crystal; theory; minimum adatom–V distance in the ground-state adsorption geometry [Å]; adatom height at the lowest-energy site, relative to the outermost atom of the clean surface [Å]; Bader charge in the ground-state adsorption site [e]; magnitude of the Hirshfeld atomic spin population N↑ − N↓ of the adatom at the minimum-energy site [μB]
single W atom adsorbed on V(110); PBEsol; 2.29; 1.59; -0.58; 0.00